Calculated properties

Formula & Symmetry & System & Theory & Remark & Result \\
\hline
ordered Rb$_{0.8}$K$_{0.2}$I & No. 139 & - & r2SCAN+SOC & - & m$_{h}$* (harmonic average over directions) 1.158 m_e \\
SiTe$_{3}$Y & No. 162 & free-standing 2D crystal, layer number N = 1 & rVV10 & - & m$_{h}$* (harmonic average over directions) 0.240 m_e \\
ruthenium osmium phosphide RuOs$_{2}$P$_{12}$ & No. 2 & - & DFT (LDA) & doubtful & m$_{h}$* (harmonic average over directions) 0.541 m_e \\
manganese beryllium selenide Mn$_{3}$BeSe$_{4}$ & No. 215 & - & hybrid DFT (HSE06) & not the ground state & m$_{h}$* (harmonic average over directions) 0.422 m_e; maximum spin magnetic moment on a single atom 4.533 μ_B; ΔE$_{mix}$ vs. F$\bar{4}$3m BeSe and F$\bar{4}$3m MnSe 37.14 meV per atom \\
ordered Mg$_{0.5}$Hg$_{0.5}$Se$_{0.25}$Te$_{0.75}$ & No. 6 & - & LAK & - & m$_{h}$* (harmonic average over directions) 0.320 m_e \\
La-Ni-Bi compound LaNiBi & No. 216 & - & DFT (r2SCAN) & - & m$_{h}$* (harmonic average over directions) 0.172 m_e \\
calcium phosphide CaP$_{4}$ & No. 14 & - & DFT-PBEsol & doubtful: the gap is so narrow that the bands may be inverted & m$_{h}$* (harmonic average over directions) 0.536 m_e \\
SrCa3Ge2S8 & C2 & - & GLLB-SC & - & m$_{h}$* (harmonic average over directions) 0.976 m_e \\
Cl$_{4}$Cs$_{2}$I$_{2}$Te & No. 139 & - & DFT-PBEsol & - & m$_{h}$* (harmonic average over directions) 2.353 m_e; Hill shear modulus 5.01 GPa; Young's modulus (Voigt–Reuss–Hill average) 13.06 GPa; C11 19.12 GPa; C12 7.31 GPa \\
BeCd4Se5 & I-4 & - & DFT-PBEsol & - & m$_{h}$* (harmonic average over directions) 0.218 m_e; Hill shear modulus 19.81 GPa; Young's modulus (Voigt–Reuss–Hill average) 53.21 GPa; C11 77.60 GPa; C12 42.50 GPa; C13 48.76 GPa \\
lead oxide PbO & No. 62 & - & LAK & - & m$_{h}$* (harmonic average over directions) 1.970 m_e \\
strontium gallium fluoride SrGaF$_{5}$ & No. 15 & - & DFT (r2SCAN) & doubtful & m$_{h}$* (harmonic average over directions) 7.139 m_e \\
indium aluminum phosphide InAl$_{2}$P$_{3}$ & No. 9 & - & DFT (r2SCAN) & - & m$_{h}$* (harmonic average over directions) 0.325 m_e; Hill shear modulus 45.79 GPa; Young's modulus (Voigt–Reuss–Hill average) 116.1 GPa; Poisson's ratio ν$_{H}$ in the Hill approximation 0.268; empirical Vickers hardness estimate 6.914 GPa; longitudinal acoustic velocity (polycrystalline average) 6.625 km/s \\
Al$_{2}$AsGaSb$_{2}$ & No. 8 & - & DFT (r2SCAN) & - & m$_{h}$* (harmonic average over directions) 0.181 m_e \\
SnGeSSe & P21/m & - & r2SCAN+rVV10 & - & m$_{h}$* (harmonic average over directions) 0.326 m_e \\
ordered Ba$_{0.5}$Ca$_{0.5}$As & No. 187 & - & DFT (r2SCAN) & doubtful: the gap is so narrow that the bands may be inverted & m$_{h}$* (harmonic average over directions) 0.685 m_e \\
ordered Rb$_{0.5}$K$_{3.5}$HClBr$_{2}$ & No. 8 & - & DFT (r2SCAN) & doubtful: two programs disagree under PBEsol & m$_{h}$* (harmonic average over directions) 5.104 m_e \\
yttrium lutetium tungsten nitride Y$_{3}$LuW$_{4}$N$_{12}$ & No. 5 & - & optPBE-vdW & - & m$_{h}$* (harmonic average over directions) 1.002 m_e \\
I$_{6}$Pb$_{5}$S$_{2}$ & No. 12 & free-standing 2D crystal, layer number N = 1 & rVV10 & - & m$_{h}$* (harmonic average over directions) 2.186 m_e \\
AlAsSZn & No. 160 & - & N12 & - & m$_{h}$* (harmonic average over directions) 0.282 m_e \\
AlCu$_{3}$Sc$_{2}$Se$_{8}$Si & No. 81 & - & DFT-PBEsol & doubtful & m$_{h}$* (harmonic average over directions) 2.556 m_e \\
Mo3S5Te & Cm & - & rVV10 & - & m$_{h}$* (harmonic average over directions) 0.915 m_e; Hill shear modulus 30.86 GPa; Young's modulus (Voigt–Reuss–Hill average) 77.14 GPa; Poisson's ratio ν$_{H}$ in the Hill approximation 0.250 \\
ordered HgSe$_{0.75}$S$_{0.25}$ & No. 6 & - & HSE06+D3(BJ) & - & m$_{h}$* (harmonic average over directions) 0.655 m_e \\
ordered Sb$_{2}$S$_{0.5}$Te$_{2.5}$ & No. 8 & free-standing 2D crystal, layer number N = 1 & rVV10 & doubtful & m$_{h}$* (harmonic average over directions) 0.282 m_e \\